Cmc21 Si2N2O(010) on Fd-3m Si(111); r²SCAN+rVV10; minimum distance across the interface d_min: 1.77 angstrom
C2/m Pt3Si(110) on P63mc GaN(10-10); r²SCAN+rVV10; minimum distance across the interface d_min: 1.78 angstrom; interface dipole potential: 0.590 eV
monoclinic Cu2GeS3 (010)/cubic ZnS (110) stack; r²SCAN+rVV10; ideal work of separation (W_sep): 1.29 J/m²; minimum distance across the interface d_min: 2.29 angstrom; interface dipole potential: 0.435 eV
cubic CaSe (100)/trigonal CdAs2O6 (10-12) stack; r²SCAN+rVV10 with HSE06 band edges; barrier height for holes going from the film to the substrate: 2.83 eV; barrier height for electrons going from the substrate to the film: 1.45 eV
R-3m SnSb2Te4(0001) on Pbam Ca2SnO4(010); r²SCAN+rVV10 with HSE06 band edges; barrier height for holes going from the film to the substrate: 2.34 eV; barrier height for electrons going from the substrate to the film: -1.91 eV
Zn0.25Mg0.75S0.9375Se0.0625/Ge interface, strained to Ge (110); HSE06 + spin-orbit coupling; barrier height for holes going from the first layer to the second layer: -2.83 eV; computed band gap of the first layer: 3.88 eV; computed band gap of the second layer: 0.716 eV
Pmn21 Cu3PSe4(110) on P63mc GaN(10-10); r²SCAN+rVV10 with HSE06 band edges; barrier height for holes going from the film to the substrate: 1.56 eV; barrier height for electrons going from the substrate to the film: -0.569 eV
PdGe/Si (111) stack; r²SCAN; interface energy: 0.365 J/m²
anti-K2NiF4-type Ca4P2O (001)/tetragonal SnO2 (100) stack; r²SCAN+rVV10; ideal work of separation (W_sep): 0.991 J/m²; minimum distance across the interface d_min: 2.28 angstrom; interface dipole potential: -2.06 eV
face-centered cubic Pt (100) on top of trigonal Ag2BaS2 (10-11), lattice match 2; r²SCAN+rVV10 with HSE06 band edges (remark: this method failed a lab check: a barrier's change between two metals on one substrate); Schottky barrier Φn: 0.402 eV; Schottky barrier Φp: 1.58 eV
trirutile-type MgTa2O6 (100)/B1 CdO (100) stack; r²SCAN+rVV10 with HSE06 band edges; barrier height for holes going from the film to the substrate: -0.641 eV; barrier height for electrons going from the substrate to the film: 2.92 eV
MoSi2-type OsAl2 (101)/hexagonal MoSe2 (0001) stack; r²SCAN+rVV10 with HSE06 band edges; barrier height for holes going from the film to the substrate: 0.842 eV; barrier height for electrons going from the substrate to the film: 0.474 eV
hexagonal Nb2AlC (0001)/orthorhombic CaSc2O4 (100) stack; r²SCAN+rVV10 (remark: this method failed a lab check: work of separation); ideal work of separation (W_sep): 1.19 J/m²
Pnma CaTiO3(010) on I-4 Cu2ZnSnS4(100); r²SCAN+rVV10; ideal work of separation (W_sep): 0.707 J/m²; minimum distance across the interface d_min: 1.69 angstrom; interface dipole potential: -2.79 eV
amorphous SiO2/HfO2 gate stack with 50% In–50% P oxide dipole layer; r²SCAN (remark: a learned potential made the glass); added stack thickness Δt: 3.19 angstrom; (E − E_crystalline oxide) per cation: -0.371 eV
amorphous SiO2/HfO2 gate stack with 75% Ta–25% Nb oxide dipole layer; r²SCAN (remark: a learned potential made the glass); ΔVt: -0.196 V; added stack thickness Δt: 3.34 angstrom; (E − E_crystalline oxide) per cation: 0.142 eV
cubic ZnSe (111)A/rhombohedral Sr2NI (0001) stack; r²SCAN+rVV10 with HSE06 band edges; barrier height for holes going from the film to the substrate: -1.52 eV; barrier height for electrons going from the substrate to the film: -1.97 eV
face-centered cubic Al (110)/tetragonal InGaP2 (100) [zincblende (110)] stack, lattice match 4; r²SCAN+rVV10; minimum distance across the interface d_min: 2.37 angstrom; interface dipole potential: -0.265 eV
CoLu on amorphous Al2O3; r²SCAN (remark: a learned potential made the glass; this method failed a lab check: effective work function on HfO₂); effective work function: 3.35 eV
trigonal SrZn2P2 (10-11)/tetragonal SnO2 (100) stack; r²SCAN+rVV10 with HSE06 band edges; barrier height for holes going from the film to the substrate: 3.52 eV; barrier height for electrons going from the substrate to the film: 2.12 eV
orthorhombic BaPdS2 (010)/hexagonal TlInS2 (0001) stack; r²SCAN+rVV10 with HSE06 band edges; barrier height for holes going from the film to the substrate: -0.666 eV; barrier height for electrons going from the substrate to the film: -0.247 eV
ScFe6Ga6 (space group No. 71); r²SCAN; enthalpy of formation: -0.3 eV/atom
I-42m Cu2WS4(001) on Fd-3m Si(100); r²SCAN+rVV10; ideal work of separation (W_sep): 0.978 J/m²; minimum distance across the interface d_min: 2.29 angstrom; interface dipole potential: 0.387 eV
Au(111) on YAlO3(100) (orthorhombic perovskite structure); r²SCAN+rVV10 with HSE06 band edges; Schottky barrier Φn: 3.95 eV
rhombohedral Bi (01-12)/monoclinic AlGa3N4 (010) [wurtzite (11-20)] stack; r²SCAN+rVV10 (remark: this method failed a lab check: work of separation); ideal work of separation (W_sep): 0.562 J/m²
ScSe3 (space group No. 63); r²SCAN; bulk modulus: 46 GPa
cubic NaBr (100)/cubic CuI (100) stack; r²SCAN+rVV10; ideal work of separation (W_sep): 0.276 J/m²; minimum distance across the interface d_min: 2.47 angstrom; interface dipole potential: -1.46 eV
In0.75Al0.25As0.3125P0.125Sb0.5625/Cd0.3125Mg0.6875Te on MgSe0.1875Te0.8125(110); HSE06 + spin-orbit coupling; barrier height for holes going from the first layer to the second layer: 0.934 eV; computed band gap of the first layer: 0.211 eV; computed band gap of the second layer: 2.34 eV
orthorhombic V3B4 (001)/hexagonal WC (10-10) stack; r²SCAN+rVV10; ideal work of separation (W_sep): 7.05 J/m²; minimum distance across the interface d_min: 2.12 angstrom; ΔΦ (film relative to the substrate): -1.14 eV
cubic ScPt3 (100)/orthorhombic Bi2GeO5 (110) stack, lattice match 3; r²SCAN+rVV10; minimum distance across the interface d_min: 1.97 angstrom; interface dipole potential: 1.01 eV
Fm-3m SrS(100) on Cmce LaOS(201); r²SCAN+rVV10 with HSE06 band edges; barrier height for holes going from the film to the substrate: -0.728 eV; barrier height for electrons going from the substrate to the film: 0.175 eV
AlAsSb (87.5% Sb)/AlSb interface, strained to InAs (001); HSE06 + spin-orbit coupling; barrier height for electrons going from the first layer to the second layer: 0.00705 eV; barrier height for holes going from the first layer to the second layer: -0.0844 eV; computed band gap of the first layer: 1.50 eV; computed band gap of the second layer: 1.42 eV